DFT results

Meep, on r²SCAN with the gap of HSE06 run on Fe7TaO12 (space group #1) finished: ER of the wire-grid polarizer (WGP) at 193 nm = 34.3 dB, TM transmittance of the wire-grid polarizer at 193 nm = 28 %